Compound  Method  Pt Hirshfeld charge (first reactant) [e]  R_Si–Cl (reacting bond in reactant 2) [Å]  MBO(Si–Cl) for the reacting bond in the second reactant  Hirshfeld charge on Si in the second reactant [e]
oxidative addition reaction Pt(CH3)2(CO) + SiH2Cl2 → Pt(SiH2Cl)(CH3)2Cl(CO) in the gas phase  ωB97X-D3(BJ)  0.26  2.04  1.18  0.35